low-density amorphous InGaZnO₄ (5.24 g/cm³), O atom (bonded to 3 In and 1 Zn; 2.78 Å from the defect) at an O vacancy holding one H (charge -1; as H on metal; the missing O was bonded to 2 In and 2 Zn; nearest metals Zn at 2.1 Å, In at 2.2 Å, In at 2.3 Å, Zn at 2.3 Å and Ga at 3.4 Å) / DFT-r2SCAN (remark: such values missed their lab check; a learned potential made the glass; it may ionize in a larger cell; metals trap two of the electrons, and in HSE06 such forms are almost never as stable as charge +1) / quadrupole coupling C_Q of ¹⁷O 2.61 MHz / field-gradient asymmetry η 0.26